First-principles data

Calculations on ordered ZrHf0.75Ti0.25Ge in #121 with DFT (PBEsol) yield an elastic constant C33 of 281.7 GPa, an elastic constant C44 of 72.81 GPa, a Poisson's ratio (Hill average) of 0.305, a longitudinal speed of sound in a polycrystal of 4.802 km/s, a transverse speed of sound in a polycrystal of 2.544 km/s and an elastic Debye temperature of 317.6 K.

Calculations on Cu2BeGeTe4 in #121 with DFT (PBEsol) yield an elastic constant C33 of 82.76 GPa, an elastic constant C44 of 35.56 GPa, a Poisson's ratio (Hill average) of 0.306, a longitudinal speed of sound in a polycrystal of 3.956 km/s, a transverse speed of sound in a polycrystal of 2.092 km/s and an elastic Debye temperature of 237.8 K.

With DFT (PBEsol), we obtain for ZrNbAl intermetallic in #194 an elastic constant C33 of 318.8 GPa, an elastic constant C44 of 55.37 GPa, a Poisson's ratio (Hill average) of 0.288, a longitudinal speed of sound in a polycrystal of 5.979 km/s, a transverse speed of sound in a polycrystal of 3.262 km/s and an elastic Debye temperature of 411.1 K.

With DFT (r2SCAN), we obtain for calcium yttrium zinc germanide (CaYZn2Ge2) in #164 an elastic constant C33 of 90.11 GPa, an elastic constant C44 of 39.57 GPa, a Poisson's ratio (Hill average) of 0.211, a longitudinal speed of sound in a polycrystal of 5.033 km/s, a transverse speed of sound in a polycrystal of 3.046 km/s and an elastic Debye temperature of 363.3 K.